Computed values

[DFT (r2SCAN)] β-silicon nitride, Ge replacing Si neighboring Mg replacing Si (Ge_Si–Mg_Si), defect charge -1, Cs point symmetry: average Mg–N bond length over 4 bonds to the defect Mg = 1.936 Å, total spin magnetic moment = 1 μ_B
[harmonic transition-state theory on r2SCAN+rVV10//rev-vdW-DF2] reaction Ru(C2H5)Cp(CO)2* → Ru(C2H5)(CO)2* + (Cp)* on Ru(0001) precovered with 3.8 NH per nm², simulation cell of 1.59 nm² in the surface plane (remark: the same calculation in rev-vdW-DF2 missed its lab check on clean surfaces' barriers; DFT didn't follow the whole path; may be too fast, as any rise to the separated fragments isn't counted): log10 k_fwd (s⁻¹) at 200 °C = 7.0, log10 k_fwd (s⁻¹) at 300 °C = 8.0, log10 k_fwd (s⁻¹) at 400 °C = 8.8, decadic logarithm of the reactive sticking coefficient at 300 °C in the absence of blocking by the layer = 0.0
[ωB97M-V//ωB97X-D3(BJ)] gas-phase dissociative electron attachment e⁻ + CoCp(PMe3) → CoCp⁻ + PMe3 (remark: not checked against measurements; a structure keeps a stray imaginary mode): minimum energy thermochemically required for the reaction at 0 K = 1.21 eV
[DFT (r2SCAN)] monoclinic hafnium dioxide (P21/c), C replacing O neighboring Li at an interstitial site (C_O–Li_i), +1 charge state, on the oxygen site with 4 hafnium neighbors between 2.14 and 2.25 Å: Bader charge on a single O atom at 1.5 Å from the defect centre = -1.15 e, Bader charge on a single O atom at 2.1 Å from the defect centre = -1.38 e, Bader charge on a single Hf atom at 2.1 Å from the defect centre = 2.53 e, Bader charge on a single Hf atom at 2.2 Å from the defect centre = 2.51 e, Bader charge on a single O atom at 2.3 Å from the defect centre = -1.34 e, Bader charge on a single Hf atom at 2.3 Å from the defect centre = 2.57 e
[DFT (r2SCAN)] monoclinic ZrO2 (P21/c), C on O's site next to C on O's site, charge 0, on the O site with 4 Zr at 2.15 to 2.27 Å and the O site with 3 Zr at 2.05 to 2.16 Å: average Bader charge of 2 Zr atoms 2.1 Å from the defect center = 2.43 e, Bader charge on a single O atom at 2.7 Å from the defect centre = -1.35 e, Bader charge on a single Zr atom at 2.8 Å from the defect centre = 2.62 e, Bader charge on a single O atom at 2.9 Å from the defect centre, the lower of 2 distinct values there = -1.36 e, Bader charge on a single O atom at 2.9 Å from the defect centre, the higher of 2 distinct values there = -1.30 e, Bader charge on a single O atom at 3.0 Å from the defect centre = -1.36 e
[DD-r2SCAN] cubic yttrium(III) oxide (Ia-3), Ca replacing Y neighboring Hf replacing Y (Ca_Y–Hf_Y), most stable geometry for each charge state (remark: the supercell may bias an open shell's anisotropy; not checked against measurements): lowest (most negative or least positive) strain derivative of the formation energy among defect orientations, (001) biaxial tension, charge state +1, Fermi level at the valence band maximum = 33 meV/%, maximum dE_f/dε over defect orientations for biaxial tensile strain in the (001) plane, q = +1, EF at the VBM = 55 meV/%, lowest slope of formation energy vs. tensile strain among defect orientations, uniaxial stress along [110], charge +1, Fermi level at the valence band maximum = -5 meV/%, maximum strain derivative of the defect formation energy over orientations, uniaxial tension along [110], charge state +1, Fermi level at the VBM = 49 meV/%
[HSE06-D3(BJ)//r2SCAN+rVV10] amorphous SiO2 with 2.1 OSiMe3 and 2.1 OH per nm², etch step (*O)3Si(OH) + HF(g) + NH3(g) → (*O)2SiF(OH) + *OH + NH3(g) (HF breaking the Si-O back bond, with NH3 as the proton's relay), at the Si that starts bonded to O at 1.60, O at 1.61, O at 1.62 and O at 1.65 Å, whose 1.61 Å bond breaks, 1.45 nm² cell (remark: not checked against measurements; a better way to the gas may need less; one patch of a glass that a learned potential made; one site of one small amorphous model): desorption energy of the gas-phase product = 0.59 eV
[DFT (r2SCAN)] bixbyite In2O3 (Ia-3), C on O's site: number of unpaired electrons in the +6 charge state = 0.0
[hybrid DFT (HSE06)] gallium(III) nitride, P replacing N neighboring a vacant N site (P_N–Va_N), overall spin moment 0 μB when the defect charge is +3, 1 μB when it is +2 (remark: one charge is never the lowest (negative U)): triple donor level (+2/+3) above Ev = 0.50 eV, triple donor level (+2/+3) below Ec = 2.72 eV
[PBE0-D3(BJ)//ωB97X-D3(BJ)] product complex of the gas-phase ligand exchange Nb((CH3)3CN)(N(CH3)2)3 + Al(CH3)2Cl → Nb((CH3)3CN)(N(CH3)2)2Cl + Al(N(CH3)2)(CH3)2, S = 0 (remark: not checked against measurements): H − H(separated reactants) at 298 K = -194.2 kJ mol⁻¹
[r2SCAN ΔSCF on r2SCAN+rVV10 geometries] silicon (100) surface in the 2×1 reconstruction with one fluorine atom bonded to each dimer atom, F atom (in F4S, which has no bond to the surface; bonded to S; F-S 1.55 Å; one of 2 alike) of reacted SF6 (split into F4S (with no bond to the surface) and 2 × F (on Si)), adsorbed at an areal density of 0.85/nm² (remark: not checked against measurements; other products may be lower; less sure, as electrons probably drifted into a level that the hole pulls down): F 1s binding energy minus that of F bonded to S in gaseous SF6 = -0.57 eV, final-state relaxation contribution to the F 1s chemical shift from fluorine bonded to sulfur in the free SF6 molecule = -1.78 eV
[rev-vdW-DF2//r2SCAN+rVV10] α-AlF3(01-12) at its fivefold site, reaction Al(OiPr)* + 2 F* → Al vacancy + AlF2(OiPr)(g) at a top Al atom (originally bonded to 5 F), 1.92 nm² cell (remark: not checked against measurements): energy change on desorption of the etch product = 5.24 eV